First-principles data

According to r2SCAN with HSE06 band edges, a Sr contact on GaP (110) (remark: this method failed a lab check: a barrier's change between two contacts on one III–V crystal; this method failed a lab check: a barrier's change between two nitrides or other such compounds on Si or Ge) has a Schottky barrier to the conduction band of 1.07 eV and a Schottky barrier to the valence band of 1.16 eV.
Experimentally, Al on HfO2 has a Schottky barrier for electrons of 1.28 eV (film). According to r2SCAN+rVV10 with HSE06 band edges, Fm-3m Al(100) on Pca21 HfO2(100), fit 2 (remark: this method failed a lab check: a barrier's change between two metals on one substrate) has a Schottky barrier to the conduction band of 1.11 eV and a Schottky barrier to the valence band of 4.93 eV.
According to r2SCAN+rVV10 with HSE06 band edges, face-centered cubic Ag (110) deposited on antifluorite K2Te (110), fit 2 (remark: this method failed a lab check: a barrier's change between two metals on one substrate) has a Schottky barrier to the conduction band of 1.04 eV and a Schottky barrier to the valence band of 1.74 eV.
At the r2SCAN+rVV10 with HSE06 band edges level, Fm-3m TaC(100) on P63mc BeO(11-20) (remark: this method failed a lab check: a barrier's change between two metals on one substrate) shows a Schottky barrier to the conduction band of 4.76 eV and a Schottky barrier to the valence band of 4.84 eV.
At the r2SCAN+rVV10 with HSE06 band edges level, α-Al (100) deposited on cubic RbF (100) (remark: this method failed a lab check: a barrier's change between two metals on one substrate) shows a Schottky barrier to the conduction band of 3.50 eV and a Schottky barrier to the valence band of 4.24 eV.
At the r2SCAN+rVV10 with HSE06 band edges level, cubic MgAg (110) deposited on hexagonal AlN (10-10) (remark: this method failed a lab check: a barrier's change between two metals on one substrate) shows a Schottky barrier to the conduction band of 2.96 eV and a Schottky barrier to the valence band of 2.68 eV.
At the r2SCAN with HSE06 band edges level, a ZrGe contact on Si (001) shows a Schottky barrier to the conduction band of 0.324 eV and a Schottky barrier to the valence band of 0.795 eV.
According to r2SCAN+rVV10 with HSE06 band edges, Zr(0001) on ZrO2-ended BaZrO3(001) (cubic perovskite structure) has a Schottky barrier to the conduction band of 0.663 eV.